DFT results

| formula | case | method | remark | result |
|---|---|---|---|---|
| rutile O2Sn | Ta–Al complex (Ta_Sn–Al_Sn), charge +1, spin 1/2, about Cs symmetry, nucleus: Sn with 6 O at 2.07 to 2.08 Å, 4.6 Å from the atom with the most spin | PBEsol on HSE06 geometries | - | ∫(ρ↑ − ρ↓) dV over the atom's Voronoi cell -0.001 electrons |
| amorphous In-Ga oxide (In:Ga = 3:1) | O atom (neighbours Ga at 1.86 Å (which has 4 O), In at 2.09 Å (5 O), In at 2.22 Å (5 O); 2.57 Å from the defect) at an O vacancy (charge 0; the missing O was bonded to 3 In and 1 Ga; nearest metals Ga at 1.6 Å, In at 2.0 Å, In at 2.3 Å, In at 2.7 Å and Ga at 3.4 Å) | DFT-r2SCAN | such values missed their lab check; a learned potential made the glass; it may ionize in a larger cell | C_Q(¹⁷O) 5.13 MHz; electric field gradient asymmetry parameter 0.48 |
| amorphous indium gallium zinc oxide with an atomic ratio of In:Ga:Zn = 2:1:1 | O atom (neighbours Zn at 1.96 Å (which has 4 O), In at 2.09 Å (5 O), In at 2.11 Å (7 O); 2.72 Å from the defect) at interstitial H (charge -1; as H on metal; nearest metals In at 1.8 Å, In at 1.9 Å, Zn at 2.7 Å, Zn at 3.0 Å and In at 3.2 Å) | DFT-r2SCAN | such values missed their lab check; a learned potential made the glass; usually not the lowest form at this charge | C_Q(¹⁷O) 2.97 MHz; electric field gradient asymmetry parameter 0.50 |
| reaction IrCp(CO)2* → IrCp(CO)* + CO* on Ir(211) precovered with 1.6 (Cp) per nm² | A = 1.82 nm² | harmonic transition-state theory on optB88-vdW//rev-vdW-DF2 | the same calculation in rev-vdW-DF2 missed its lab check on clean surfaces' barriers; may be too fast, as any rise to the separated fragments isn't counted | log10(k_1/s⁻¹), forward step, T = 200 °C 12.6; log10(k_1/s⁻¹), forward step, T = 300 °C 12.7; log10(k_1/s⁻¹), forward step, T = 400 °C 12.7; log10 of the reactive sticking probability at 300 °C, assuming no blocking by the layer 0.0 |